DFT results

At the LAK on r²SCAN geometries level, an In atom (bonded to 5 O; 3.19 Å from the defect) at interstitial H (charge +1; as a hydroxyl; nearest metals Ga at 2.4 Å, Zn at 2.6 Å, Ga at 3.2 Å, In at 3.2 Å and Ga at 3.4 Å) in low-density a-InGaZnO4 (ρ = 4.75 g/cm³) (remark: such values missed their lab check, which had only other elements; a learned potential made the glass; includes a lasting rearrangement of the glass) shows a quadrupole coupling C_Q of ¹¹⁵In of 304 MHz.